Calculated properties

crystal, symmetry, case, functional, result
MgAu2Ga, "Fm-3m, #225", -, DFT (PBEsol), electronic density of states near the Fermi level (within about 0.2 eV) 0.282 states/eV per atom; polycrystalline shear modulus in the Voigt-Reuss-Hill approximation 14.46 GPa; E_VRH 41.47 GPa; C11 108.3 GPa; C12 103.5 GPa; C44 37.29 GPa
SrFe2Se4, "I4/m, #87", -, hybrid DFT (HSE06), electronic density of states near the Fermi level (within about 0.2 eV) 0.246 states/eV per atom; spin polarization near EF 100 %; largest atomic spin magnetic moment 2.872 Bohr magnetons
A15 Mo3Si, "Pm-3n, #223", -, WC, electronic density of states near the Fermi level (within about 0.2 eV) 0.499 states/eV per atom
RhIn3, Cmcm, at 4 GPa, DFT (LDA), electronic density of states near the Fermi level (within about 0.2 eV) 0.341 states/eV per atom
MgRuIn, Amm2, "-3.6% biaxial strain in the (001) plane, other dimensions held", DFT (r2SCAN), electronic density of states near the Fermi level (within about 0.2 eV) 0.347 states/eV per atom; total energy per atom referenced to zero strain 43.22 meV atom⁻¹; average of the two in-plane principal stresses (tension taken as positive) -12.43 GPa
NbMoAl6, P4/mmm, -1.5% uniaxial strain along [001], mBEEF, "electronic density of states near the Fermi level (within about 0.2 eV) 0.450 states/eV per atom; total energy per atom referenced to zero strain 2.718 meV atom⁻¹; uniaxial stress (+ tensile, − compressive) -3.552 GPa"
TiNb2Pt4Al, R-3m, on the lattice of TiNb2Ru4Al, DFT (r2SCAN), electronic density of states near the Fermi level (within about 0.2 eV) 0.694 states/eV per atom; C11 426.9 GPa; C12 322.9 GPa; C13 179.0 GPa; C33 493.0 GPa; C44 51.11 GPa
WGe2, "I4/mmm, #139", -, DFT (PBEsol), electronic density of states near the Fermi level (within about 0.2 eV) 0.284 states/eV per atom; mean Fermi velocity ⟨vF⟩ 4.633 10⁵ m/s; relative energy vs. the P6222 polymorph -87.67 meV atom⁻¹